Simulation summary

Task: estimate the r2SCAN meta-GGA result for Sn2Cu4MgSc (P4/mmm).
Answer: Mg quadrupolar coupling constant CQ (absolute value) 2.42 MHz, highest ν_NQR(Mg) 0.726 MHz, principal EFG component Vzz at the Cu site -1.14 ×10²¹ V/m², EFG asymmetry (Cu) 0.49, Cu quadrupolar coupling constant CQ (absolute value) 6.06 MHz and highest ν_NQR(Cu) 3.15 MHz